First-principles data

crystal & system & functional & remark & interfacial Ti–O contact density (Ti in the film, O in the electrode) [per nm²] & shortest Ti(film)–O(electrode) distance [Å] & mean contact distance between the film's titanium and the electrode's oxygen atoms [Å] & interfacial O–Sr contact density (O in the film, Sr in the electrode) [per nm²] & shortest O(film)–Sr(electrode) distance [Å] & mean contact distance between the film's oxygen and the electrode's strontium atoms [Å] \\
\hline
P4mm BaTiO$_{3}$(001) ferroelectric capacitor with SrO-terminated SrRuO$_{3}$(001) top and bottom electrodes in short circuit & 17 cation planes thick, ending in TiO2, at -2% biaxial strain, cubic perovskite SrRuO3 strained to fit the film, abrupt single-domain model, at the interface that the polarization points toward & r2SCAN+rVV10 & not checked against measurements & 6.6 & 1.83 & 1.83 & 26.5 & 2.84 & 2.84 \\